Relaxed structures from a DFT study of Ge on Hf's site near the interface of amorphous HfO2 on amorphous InGaZn4O7

They can include metastable forms and reference structures, such as a clean host or a free molecule. Learned potentials proposed many of the starting structures, and made any amorphous part.

A periodic cell (Ga11GeHf39In11O157Zn44, charge -1, net moment 1 μB), relaxed in HSE06:
263
Lattice="11 0 0 0 11 0 0 0 26.5684" pbc="T T T"
O 4.391 8.614 0.153
O 10.97 7.108 0.548
O 2.956 6.481 0.656
In 1.478 2.511 0.832
O 6.773 8.954 0.924
O 9.723 9.485 0.871
Zn 0.165 10.784 1.037
Zn 7.349 7.088 1.112
O 6.169 5.537 1.314
Zn 5.914 1.777 1.43
O 1.317 4.469 1.449
Zn 2.866 8.358 1.472
O 1.867 9.956 1.464
O 5.164 10.969 1.518
In 7.995 10.482 1.588
O 10.865 1.58 1.994
Zn 4.426 6.009 1.982
Zn 3.318 0.058 2.156
Zn 10.167 7.902 2.184
O 7.819 1.415 2.28
O 2.626 1.859 2.454
Zn 5.537 9.129 2.517
O 5.386 3.225 2.565
O 8.888 4.106 2.672
Zn 6.908 4.352 2.703
Ga 9.302 2.347 2.755
O 8.429 7.226 2.777
O 4.235 7.788 2.883
Zn 1.47 5.154 3.203
O 3.453 5.399 3.606
O 0.106 6.48 3.643
O 7.047 9.943 3.572
Zn 0.982 1.829 3.701
In 3.735 3.197 3.733
O 10.259 9.146 3.904
O 3.976 10.553 4.001
In 9.031 5.686 4.119
Zn 5.771 0.215 4.388
O 1.718 3.514 4.414
O 9.955 1.854 4.482
Zn 8.216 8.674 4.454
O 7.081 4.858 4.619
Ga 3.608 7.018 4.61
O 2.178 8.326 4.558
Zn 10.14 10.917 4.719
Ga 0.394 7.921 4.761
O 5.018 2.054 5.02
O 1.258 0.274 5.061
Ga 2.722 10.004 5.156
Zn 6.371 3.34 5.497
O 8.268 7.168 5.66
O 5.044 7.36 5.701
O 10.034 4.936 5.848
Zn 1.035 4.66 5.898
Zn 9.554 3.035 6.086
Zn 6.515 6.117 6.09
O 8.877 10.36 6.083
O 2.375 6.071 6.244
O 5.991 10.826 6.377
Ga 1.173 1.314 6.623
O 0.072 7.894 6.56
O 7.761 2.385 6.718
Zn 5.343 8.959 6.748
Zn 4.668 1.306 6.764
Ga 7.676 0.477 6.911
O 0.455 2.961 6.893
O 5.328 4.473 6.886
O 3.27 9.447 6.866
O 2.844 1.075 7.343
In 9.442 6.535 7.315
Zn 10.182 9.527 7.347
Zn 3.681 5.272 7.474
Zn 1.984 7.642 7.527
O 0.082 0.266 7.673
O 7.598 5.51 7.972
In 6.544 3.637 8.427
O 6.318 8.327 8.368
Ga 2.644 10.429 8.441
O 5.197 1.996 8.524
O 7.682 0.239 8.724
Zn 0.586 3.832 8.694
O 10.637 5.523 8.73
O 9.383 8.353 8.732
O 1.439 9.055 8.82
O 2.557 4.12 8.875
O 3.468 6.876 8.864
Zn 3.286 2.336 9.214
Ga 0.205 0.888 9.416
Zn 4.612 8.35 9.464
Zn 5.73 0.474 9.582
In 6.699 6.435 9.597
O 4.159 10.24 9.589
O 2.014 0.759 9.749
O 10.574 2.544 9.752
In 7.707 9.32 9.776
O 5.306 4.883 10.049
Zn 8.228 1.378 10.342
In 10.919 8.883 10.269
O 10.1 10.805 10.347
O 7.29 3.119 10.419
In 3.266 5.455 10.416
Ga 10.237 5.856 10.459
O 8.394 6.089 10.877
O 6.055 7.975 10.869
O 3.95 2.132 11.089
O 0.494 7.055 11.067
O 6.909 10.962 11.074
Zn 5.485 3.324 11.381
In 3.241 0.068 11.506
O 8.9 8.826 11.482
Zn 8.371 4.246 11.63
Zn 10.741 2.563 11.734
O 10.388 4.501 11.735
O 1.613 9.737 11.847
Zn 2.095 7.918 12.024
O 2.259 4.625 12.105
O 3.739 6.871 12.101
O 9.009 1.608 12.199
Zn 9.337 10.623 12.171
Zn 2.583 2.685 12.54
Zn 8.23 7.344 12.514
Ga 5.161 8.002 12.54
O 4.645 9.776 12.538
O 1.059 1.527 12.587
Zn 6.297 10.813 12.905
Zn 0.592 5.49 12.994
O 5.03 4.016 13.21
O 3.725 0.995 13.494
Zn 3.505 5.273 13.509
O 6.463 7.034 13.489
Zn 0.992 10.839 13.495
O 8.124 4.119 13.567
O 6.431 1.658 13.725
Ga 8.169 2.271 13.737
O 1.399 7.258 13.704
O 9.543 6.671 13.833
O 10.188 9.973 13.798
Zn 6.417 5.032 14.119
Zn 10.724 8.15 14.253
O 7.113 9.627 14.294
O 2.69 3.137 14.568
Zn 4.042 10.383 14.637
Hf 4.736 2.291 14.682
O 0.147 4.497 14.743
O 4.467 8.406 14.762
O 9.147 1.372 14.964
O 2.042 10.047 15.001
O 3.124 5.916 15.32
Hf 2.546 7.843 15.316
Hf 8.743 10.321 15.313
Hf 9.297 5.36 15.359
Ge 1.24 3.361 15.53
Hf 6.498 7.881 15.526
O 7.304 5.916 15.699
O 5.252 3.912 15.948
O 4.879 0.802 16.051
O 0.645 7.934 16.106
O 8.503 8.351 16.082
O 8.397 3.746 16.172
O 0.275 2.12 16.29
O 10.355 10.089 16.515
O 7.758 0.402 16.713
O 5.217 6.652 16.9
Hf 9.114 2.035 16.996
O 2.012 3.881 17.028
O 5.957 9.139 17.038
Hf 1.357 10.261 16.996
Hf 3.714 5.053 17.092
O 9.84 6.089 17.147
O 2.88 8.809 17.169
Hf 6.789 4.48 17.403
Hf 10.102 8.086 17.411
Hf 5.966 0.138 17.694
O 2.023 0.843 17.893
O 7.435 2.698 18.219
O 10.294 3.6 18.22
Hf 4.51 8.047 18.188
O 10.183 1.015 18.406
Hf 0.948 2.424 18.482
O 5.001 4.236 18.478
O 3.126 6.351 18.502
O 0.401 9.352 18.609
O 7.684 5.704 18.7
O 8.816 8.653 18.933
O 4.69 9.988 18.899
O 7.404 0.146 19.18
O 5.158 1.548 19.232
Hf 9.568 5.157 19.261
O 0.351 6.846 19.407
O 2.296 3.783 19.464
Hf 9.324 10.633 19.609
O 5.667 7.514 19.83
Hf 4.209 3.256 20.098
Hf 1.847 5.665 20.208
Hf 7.214 1.986 20.287
O 8.621 3.654 20.419
Hf 7.682 7.78 20.364
Hf 1.058 8.757 20.409
O 0.609 1.986 20.5
O 2.387 10.338 20.521
Hf 4.374 10.99 20.561
O 10.91 4.699 20.821
O 2.69 7.595 20.833
O 8.96 1.134 20.877
O 8.949 6.433 20.97
O 5.924 3.409 21.127
O 10.859 10.321 21.052
O 3.355 1.672 21.165
O 3.666 5.078 21.247
O 8.362 9.515 21.32
O 6.137 0.559 21.485
Hf 10.008 2.747 21.576
Hf 4.711 7.336 21.682
Hf 1.58 0.736 21.808
O 4.71 9.444 21.866
O 10.962 7.953 22.077
O 6.698 8.016 22.201
O 1.425 5.881 22.36
Hf 10.211 5.896 22.521
O 7.894 2.529 22.722
O 5.828 5.883 22.652
Hf 6.55 10.077 22.766
O 10.858 1.153 22.942
Hf 9.904 9.849 22.876
O 1.779 3.234 22.951
Hf 6.586 4.05 22.987
O 1.601 9.715 22.977
O 10.327 3.921 23.229
Hf 2.997 4.658 23.177
O 3.632 7.253 23.389
Hf 1.6 7.697 23.415
O 8.314 5.477 23.478
O 4.664 3.469 23.639
O 8.292 10.862 23.578
O 2.389 0.967 23.756
O 8.874 8.238 23.787
Hf 7.122 7.077 24.11
O 5.747 0.565 24.241
Hf 0.562 2.465 24.477
O 0.014 6.726 24.478
O 6.059 8.879 24.533
Hf 7.79 1.492 24.677
O 10.789 9.682 24.761
Hf 4.074 1.864 24.851
Zn 9.163 4.113 24.924
O 2.506 5.655 24.878
O 7.208 3.563 24.997
Hf 1.851 10.425 24.98
O 9.572 2.076 25.129
O 2.183 8.409 25.233
O 5.618 6.11 25.261
Hf 3.932 7.16 25.493
O 2.421 2.893 25.572
O 3.674 0.012 25.745
O 0.018 4.094 25.741
Hf 9.878 8.09 25.652
O 8.211 7.008 25.918
O 0.846 0.88 26.033
Hf 5.566 10.172 26.095
O 7.301 0.361 26.321
Zn 5.918 4.384 26.273
O 5.13 2.574 26.362
Hf 1.115 5.642 26.396

A periodic cell (Ga22GeHf79In22O314Zn88, charge +2), relaxed in HSE06:
526
Lattice="11 11 0 -11 11 0 0 0 26.5684" pbc="T T T"
O -6.618 8.603 0.151
O 3.046 6.442 0.507
O -0.001 7.108 0.56
O 2.967 17.456 0.612
O 0.041 18.137 0.603
In 1.49 2.571 0.841
In 1.514 13.555 0.824
O -4.241 8.957 0.941
O 6.804 8.984 0.885
O -1.287 9.491 0.944
O -1.243 20.51 0.937
Zn -10.81 10.838 1.037
Zn -3.651 7.099 1.128
Zn 0.106 10.829 1.055
Zn 2.882 8.383 1.194
O 1.907 10.021 1.165
Zn -3.633 18.13 1.154
O -4.837 5.552 1.33
O -4.813 16.575 1.277
O 1.357 4.548 1.398
Zn -8.158 8.365 1.424
Zn -5.092 12.794 1.447
Zn 5.919 12.809 1.428
O -9.145 9.969 1.515
O 5.188 10.988 1.475
O 1.303 15.49 1.451
In -3.034 10.501 1.595
In 8.01 10.52 1.577
O -5.83 10.979 1.561
Zn 4.404 5.997 1.889
O -0.119 1.628 1.999
O -0.13 12.604 2.02
Zn 4.412 17.037 1.969
Zn 3.324 11.07 2.072
Zn -0.816 7.889 2.201
Zn -7.686 11.075 2.173
Zn -0.792 18.931 2.232
O -3.189 12.432 2.306
O 7.828 12.437 2.292
O 2.633 12.864 2.44
Zn -5.476 9.136 2.526
Zn 5.548 9.197 2.452
O -8.373 12.892 2.466
O -5.64 14.284 2.542
O 5.422 14.212 2.628
O -2.106 4.134 2.688
Zn -4.085 4.38 2.71
O 4.214 7.861 2.699
O -2.117 15.121 2.684
Zn -4.094 15.379 2.685
Ga -1.69 2.377 2.75
O -2.564 7.239 2.803
Ga -1.701 13.361 2.77
O -2.55 18.25 2.803
O -6.798 7.81 2.88
Zn 1.468 5.196 3.175
Zn 1.474 16.178 3.203
O 3.456 5.491 3.586
O -3.955 9.943 3.591
O 7.037 9.958 3.565
O 3.452 16.416 3.606
Zn 0.992 1.863 3.719
O 0.111 6.504 3.678
Zn 0.985 12.849 3.702
In -7.27 14.242 3.73
In 3.731 14.211 3.725
O 0.111 17.494 3.688
O -0.713 9.168 3.944
O 3.962 10.56 3.94
O -7.041 10.595 4.04
O -0.743 20.155 3.96
In -1.968 5.697 4.139
In -1.965 16.693 4.128
O 1.724 3.565 4.414
Ga 3.702 7.184 4.404
Zn -2.781 8.659 4.431
Zn 8.199 8.667 4.422
Zn -5.233 11.198 4.41
Zn 5.75 11.227 4.386
O 1.72 14.524 4.418
O -1.033 1.883 4.483
O -1.047 12.876 4.505
O -3.92 4.876 4.633
O 2.205 8.354 4.599
O -3.93 15.885 4.606
Ga 3.608 18.045 4.603
O 2.176 19.347 4.609
Zn -0.871 10.94 4.73
Zn 10.139 10.949 4.702
Ga 0.416 7.935 4.803
Ga 0.4 18.932 4.812
O -5.985 13.092 5.024
O 4.981 13.066 5.046
O -9.743 11.306 5.105
O 1.284 11.325 5.091
Ga -8.284 10.027 5.189
Ga 2.74 10.057 5.159
Zn -4.64 14.376 5.494
Zn 6.334 14.362 5.485
O 5.051 7.449 5.603
O -2.74 7.187 5.686
O -5.973 7.388 5.719
O -2.747 18.186 5.675
Zn 0.99 4.641 5.928
O -0.998 4.935 5.871
Zn 1.032 15.672 5.899
O -0.977 15.949 5.864
Zn -4.515 17.165 6.042
Zn -1.464 3.039 6.085
Zn -4.494 6.149 6.077
O -2.114 10.431 6.122
O 8.883 10.456 6.094
Zn -1.446 14.048 6.101
O 2.355 17.075 6.246
O 2.222 6.018 6.441
O -5.019 10.833 6.405
O 6 10.869 6.375
O 0.038 7.931 6.592
O 0.068 18.928 6.612
Ga 1.168 1.308 6.68
Zn 5.328 9.003 6.746
Zn -6.345 12.308 6.748
Ga 1.182 12.357 6.651
O -3.25 13.422 6.743
O 7.746 13.43 6.743
Zn -5.69 8.948 6.846
Zn 4.655 12.315 6.787
O 0.419 2.94 6.948
O -7.747 9.484 6.911
O 3.34 9.607 6.865
Ga -3.344 11.505 6.946
Ga 7.663 11.527 6.939
O 0.448 13.996 6.931
O 5.353 15.509 6.895
O -5.644 15.554 6.889
In -1.56 6.548 7.329
In -1.563 17.54 7.316
Zn -0.878 20.565 7.311
Zn -0.847 9.569 7.367
O -8.151 12.109 7.408
O 2.837 12.184 7.433
Zn 3.671 5.277 7.453
Zn 3.706 16.32 7.462
Zn 2.011 18.658 7.557
Zn 1.863 7.546 7.653
O 0.131 11.283 7.721
O 0.136 0.23 7.762
O -3.381 5.541 8.018
O -3.368 16.508 8.017
O 6.291 8.332 8.353
In -4.42 14.657 8.415
In 6.577 14.685 8.428
O -4.719 8.338 8.454
Ga -8.334 10.427 8.505
Ga 2.657 10.469 8.46
O -5.754 13.026 8.484
O 5.233 13.048 8.521
Zn 0.628 3.857 8.733
O -0.337 5.545 8.736
O 7.695 11.259 8.747
Zn 0.635 14.904 8.722
O -0.34 16.586 8.749
O -1.701 19.387 8.694
O -1.62 8.401 8.77
O 1.475 9.077 8.845
O -3.311 11.256 8.755
O 3.52 17.877 8.776
O 2.596 4.114 8.913
O 3.482 6.887 8.878
O 2.592 15.17 8.938
O 1.504 20.029 8.938
Zn -7.677 13.329 9.183
Zn 3.305 13.374 9.208
Ga 0.251 11.937 9.446
Ga 0.272 0.884 9.491
Zn 4.597 8.361 9.467
In -4.261 6.511 9.631
O -6.783 10.242 9.627
O 4.188 10.265 9.599
Zn -5.229 11.515 9.571
Zn 5.737 11.549 9.601
In -4.288 17.446 9.607
Zn -6.429 8.308 9.687
In 7.627 9.339 9.798
In -3.287 9.353 9.849
O -8.926 11.759 9.832
O 2.045 11.774 9.84
O -0.314 13.603 9.825
O -0.205 2.562 9.933
O -5.664 15.886 10.051
O 5.37 15.948 10.087
In -0.198 19.864 10.153
In -0.074 8.959 10.285
In 3.284 5.473 10.408
O 10.141 10.816 10.4
O -0.891 10.909 10.397
Zn 8.254 12.337 10.424
Zn -2.729 12.363 10.436
O -3.639 14.123 10.414
O 7.362 14.115 10.397
In 3.325 16.569 10.426
Ga -0.707 5.929 10.465
Ga -0.763 16.898 10.479
O -2.551 6.125 10.878
O 6.043 7.971 10.858
O -2.604 17.098 10.891
O 0.566 7.125 11.014
O -4.76 8.075 10.977
O -6.924 13.085 11.02
O -4.075 11.014 11.108
O 6.889 10.982 11.081
O 4.034 13.143 11.066
O 0.434 18.157 11.097
Zn -5.432 14.332 11.352
Zn 5.562 14.365 11.369
O -1.99 8.873 11.518
In 3.334 11.009 11.528
In -7.595 11.058 11.517
O -2.137 19.848 11.474
Zn -2.56 4.269 11.582
O -7.254 7.39 11.577
O -0.55 4.577 11.739
Zn -2.607 15.266 11.668
O -0.577 15.559 11.74
Zn -0.28 13.623 11.785
Zn -0.211 2.658 11.892
O 1.595 9.845 11.928
O -9.315 9.991 12.036
Zn 2.004 19.097 12.021
O 2.29 4.559 12.102
O 3.697 6.904 12.05
Zn 2.042 7.998 12.116
Zn 9.444 10.56 12.243
O 9.128 12.564 12.238
O 2.418 15.765 12.154
Zn -1.557 10.641 12.26
O -1.951 12.616 12.34
Zn 2.699 13.738 12.367
Zn -2.721 7.393 12.523
O 4.717 9.73 12.549
Zn -8.169 13.743 12.471
Zn -2.746 18.353 12.546
Ga 5.171 7.948 12.572
Ga -5.83 8.082 12.61
O -6.259 9.924 12.717
Zn 6.388 10.73 12.934
Zn -4.53 10.839 12.973
O 1.014 12.87 12.972
Zn 0.606 16.506 13.035
Zn 0.557 5.519 13.079
O -6.03 14.948 13.154
O 5.179 15.018 13.204
O 0.97 1.986 13.377
Zn 3.554 5.352 13.401
O -4.483 7.037 13.44
O 6.482 6.953 13.443
O -2.776 4.053 13.502
O 3.698 11.912 13.469
O -7.42 12.201 13.48
O -2.901 15.105 13.586
O 1.359 7.213 13.735
Zn -9.934 10.888 13.669
Zn 1.059 10.898 13.682
O 6.482 12.596 13.677
Ga 8.211 13.217 13.749
O 1.487 18.217 13.673
Zn 3.53 15.974 13.799
O -1.426 17.679 13.842
Zn -4.431 5.086 13.932
O -1.434 6.621 13.868
O -0.781 10.004 13.905
O -4.499 12.64 13.856
Ga -2.757 13.278 13.923
O -0.728 20.962 13.883
Zn -4.638 15.969 14.133
Zn -0.304 8.137 14.343
O 7.217 9.548 14.295
O -3.79 9.582 14.289
Zn -0.216 19.105 14.318
O 2.939 14.159 14.375
O -6.518 8.2 14.603
Zn 4.107 10.28 14.606
O -0.044 15.303 14.59
O 0.133 4.332 14.709
O 4.541 8.29 14.732
Zn -6.931 10.296 14.651
Hf -6.243 13.244 14.745
Hf 4.799 13.201 14.658
O 2.183 9.793 14.901
Ge 1.073 2.855 14.985
O 9.108 12.327 15.042
Hf 1.113 13.709 14.998
O -8.862 9.99 15.051
O 2.801 3.236 15.19
O 3.189 5.912 15.177
O -1.69 12.526 15.211
Hf -1.73 16.251 15.281
Hf 2.613 18.675 15.339
Hf -1.67 5.254 15.364
Hf 2.551 7.824 15.372
Hf 8.811 10.225 15.428
Hf -2.23 10.327 15.4
Hf -4.419 7.814 15.521
Hf 6.535 7.851 15.517
O 3.061 16.754 15.514
O -3.672 5.852 15.597
O 0.945 11.887 15.631
O -3.702 16.926 15.656
O -5.65 14.906 15.837
O -6.209 11.663 16.015
O 4.865 11.671 15.997
O 5.044 14.741 16.036
O -2.737 3.704 16.123
O -2.499 8.314 16.108
O 0.702 18.841 16.115
O 0.639 7.943 16.152
O -2.758 14.738 16.239
O -2.482 19.296 16.16
O 0.37 1.931 16.253
O -3.451 11.462 16.563
O -0.583 20.939 16.639
O -0.747 9.978 16.654
O 7.688 11.279 16.735
Hf 3.67 4.853 16.798
O 1.853 14.317 16.801
Hf 1.304 10.31 16.887
O -5.591 6.53 16.954
O 5.257 6.489 16.956
O -5.098 9.071 16.978
Hf -9.577 10.048 17.028
Hf 8.891 13.018 17.049
O -1.161 6.018 17.132
O -7.992 8.665 17.114
O 5.891 9.02 17.06
O -1.207 16.959 17.06
O 2.878 8.778 17.186
Hf 3.399 15.623 17.224
Hf -4.375 4.579 17.311
Hf -2.244 13.054 17.282
Hf -4.274 15.722 17.406
Hf -0.857 8.026 17.523
Hf -0.811 18.897 17.506
O 2.181 3.576 17.589
Hf -5.109 11.032 17.676
Hf 5.875 11.017 17.686
O -9.032 11.604 18.028
O -0.808 3.484 18.103
O 2.01 11.695 18.084
O -0.725 14.471 18.095
O 2.96 6.168 18.225
Hf -6.434 7.855 18.179
Hf 4.431 7.924 18.193
O 7.306 13.682 18.188
O -0.789 12.011 18.299
O -6.074 15.225 18.322
Hf 0.753 2.132 18.4
O 10.041 11.909 18.382
O -3.665 13.944 18.406
O 3.071 17.242 18.442
Hf 0.951 13.286 18.508
O 4.934 15.214 18.517
O -3.349 5.651 18.642
O 0.349 9.447 18.681
O 0.629 20.064 18.672
O -3.28 16.866 18.766
O -2.245 8.703 18.93
O 4.648 9.893 18.939
O 2.16 3.687 19.027
O -6.259 9.839 18.964
O -3.434 11.369 19.02
O -2.133 19.59 18.963
O -5.877 12.428 19.115
O 0.192 17.54 19.146
Hf -1.506 5.064 19.174
O 7.299 11.11 19.187
O 5.093 12.511 19.225
O 2.352 14.825 19.177
Hf -1.383 16.073 19.196
O 0.273 6.944 19.263
Hf -1.597 10.631 19.615
Hf 9.176 10.558 19.652
O 5.624 7.423 19.812
O -5.309 7.438 19.87
Hf -6.718 14.189 19.918
Hf 1.796 5.732 19.968
Hf 4.181 14.232 20.137
Hf 1.822 16.673 20.118
Hf 7.153 12.986 20.24
Hf -3.345 18.604 20.28
O -2.393 3.613 20.354
Hf -3.303 7.801 20.389
Hf 1.087 8.811 20.395
Hf -3.723 13.017 20.421
O 0.543 2.01 20.479
O 2.795 7.545 20.509
Hf -6.613 10.975 20.541
O 0.714 12.95 20.499
O -2.291 14.64 20.502
Hf 4.391 11.006 20.559
Hf 1.144 19.919 20.566
O -0.071 4.74 20.7
O 2.444 10.29 20.694
O -8.604 10.448 20.671
O -0.011 15.626 20.775
O 2.681 18.549 20.775
O 3.253 4.643 20.936
O -2.047 6.414 20.908
O 8.874 12.117 20.882
O -1.942 12.168 20.904
O -1.98 17.372 20.917
O -5.109 14.494 20.999
O -0.246 21.329 21.025
O -0.096 10.344 21.098
O -7.595 12.73 21.078
O 5.912 14.419 21.111
O 3.355 12.671 21.231
O 8.234 9.44 21.308
O -2.612 9.552 21.314
O 3.495 15.895 21.279
O -4.836 11.509 21.412
O 6.142 11.61 21.511
Hf -1.073 2.721 21.579
Hf -0.823 13.76 21.572
Hf -6.277 7.392 21.716
Hf 4.658 7.446 21.658
O 4.842 9.486 21.834
O -6.285 9.454 21.882
Hf 1.615 11.71 21.938
Hf -9.357 11.969 21.86
O -0.014 7.971 22.057
O -0.032 18.912 22.062
O 6.677 7.751 22.205
O -4.278 8.04 22.223
O 1.493 5.97 22.251
Hf -0.743 5.904 22.418
O 1.365 16.851 22.366
O 5.013 5.645 22.487
Hf -0.828 16.889 22.48
O -5.196 5.903 22.634
Hf 6.681 10.023 22.638
O -3.455 13.485 22.694
O 7.928 13.611 22.719
Hf -4.442 10.081 22.788
O 1.789 3.077 22.891
Hf -1.078 9.917 22.931
O 1.524 14.111 22.861
Hf -0.986 20.887 22.934
O -0.125 1.163 22.977
Hf 3.031 4.591 22.963
O -9.568 9.671 22.985
O -0.188 12.12 22.972
Hf -4.546 15.149 22.959
Hf 6.522 15.07 22.982
O 1.52 9.745 23.126
O -0.63 3.958 23.162
O -0.854 14.975 23.234
Hf 2.801 15.505 23.18
O -2.949 16.573 23.287
O -2.672 5.507 23.45
O 3.595 7.71 23.379
O 3.616 18.369 23.389
Hf 1.552 7.702 23.483
O 8.352 10.908 23.526
Hf 1.572 18.628 23.462
O -2.731 10.918 23.577
O -6.367 14.38 23.636
O 4.572 14.472 23.601
O -8.461 11.859 23.733
O -2.127 8.3 23.825
O -2.041 19.296 23.836
O 2.357 11.964 23.873
Hf -3.846 7.092 24.129
O -5.29 11.524 24.248
Hf -3.733 18.197 24.232
O 5.764 11.68 24.291
Hf 0.527 2.532 24.507
O -0.021 6.716 24.479
O -4.95 8.873 24.548
O 6.218 8.987 24.457
Hf 0.472 13.399 24.542
O -0.017 17.722 24.531
Hf 7.794 12.519 24.634
O 2.534 5.719 24.65
Hf -3.335 12.529 24.661
O 2.453 16.721 24.795
Zn -1.861 4.188 24.854
O -0.265 9.754 24.869
Hf -6.943 12.862 24.891
Hf 4.086 12.879 24.873
O -0.216 20.775 24.863
Hf -9.144 10.434 24.988
O 7.145 14.573 24.968
O -3.771 14.656 24.964
Zn -1.865 15.083 24.994
O -1.442 2.177 25.129
O 5.699 6.121 25.114
O -1.51 13.057 25.117
Hf 1.851 10.395 25.151
O -5.373 6.12 25.253
Hf 3.988 7.153 25.323
O 2.146 19.424 25.265
O 2.057 8.333 25.369
Hf -7.055 7.168 25.459
O 2.375 14.007 25.487
O 2.412 2.927 25.559
O 0.031 4.169 25.698
Hf -1.117 8.105 25.68
O -0.027 15.096 25.745
Hf -1.037 19.145 25.734
O -7.344 11.029 25.839
O 3.708 11.044 25.775
O -2.783 7.015 25.94
O 0.863 0.929 26.027
Hf 5.621 10.232 26.027
O -2.69 18.027 25.991
Hf -5.451 10.169 26.108
O 0.828 11.95 26.085
Hf 1.167 5.71 26.297
O -3.737 11.38 26.33
O 7.355 11.402 26.308
O -5.793 13.587 26.347
Zn -5.042 15.413 26.26
Zn 5.903 15.41 26.277
O 5.042 13.644 26.425
Hf 1.113 16.647 26.376
O 4.456 8.616 26.526
